{"formula": "Ni3Sn", "sg": "P63/mmc", "case": "+3% uniaxial strain along [11-20]", "xc": "DFT (r2SCAN)", "near-Fermi-level density of states (DOS, window half-width ≈ 0.2 eV) [states/eV per atom]": 0.606, "E_strained − E_unstrained [meV/atom]": 6.667, "σ (uniaxial, tension positive) [GPa]": 5.428}
{"formula": "K2InBiI6", "sg": "R3, no. 146", "xc": "HSE12s", "calculated bandgap energy [eV]": 1.78}
{"formula": "Ir3Co4Ni", "sg": "P4mm", "xc": "MACE-MPA-0 (machine-learned potential)", "modulus of rigidity (Hill average) [GPa]": 128.2, "isotropic Young's modulus in the Voigt–Reuss–Hill (VRH) scheme [GPa]": 329.4, "stiffness matrix element C11 [GPa]": 454.8, "stiffness matrix element C12 [GPa]": 125.3, "stiffness matrix element C13 [GPa]": 198.3, "stiffness matrix element C33 [GPa]": 342.5}
{"formula": "Hf3S5Se", "sg": "Cm, no. 8", "case": "+1.5% shear strain between [010] and [100]", "xc": "HSE06+D3", "average distance from each atom to its closest neighbor [Å]": 2.537, "d_min(Hf–first shell) [Å]": 2.518, "first-shell Hf bond distance (max.) [Å]": 2.661}